an Cl atom replacing Si at the coincident-lattice interface between tetragonal MoSi2(110) and the N-terminated (000-1) face of wurtzite AlN (solute on the most open Si site, one per 0.71 nm², 4:9 cell match, 0.1° rotation, AlN strain -2.8% and -3.1%) was studied in r2SCAN (remark: not checked against measurements; an idealized interface, with no sites tried inside the AlN), where its impurity segregation energy with respect to a substitutional lattice site in bulk MoSi2 (negative if bound) equals -2.51 eV. Cu on the Mo site at the tetragonal MoSi2(110)/Ti(0001) coincidence interface (interfacial solute density of one atom per 0.71 nm², 4:9 surface cells in coincidence at 0.1°, titanium layer strained by 2.8% and 2.5%) was studied in r2SCAN (remark: not checked against measurements; an idealized interface, with no sites tried inside the Ti), where its E_seg,min (from a substitutional site in bulk MoSi2, negative if bound) equals -2.61 eV.